Computed values

With SCAN, we obtain for tetragonal TaNb₂W₃ in P4/mmm a calculated E_g of 0.0 eV.

With HSE12s, we obtain for trigonal Ta₂TiSi₃C₆ in P3m1 a calculated E_g of 0.0 eV.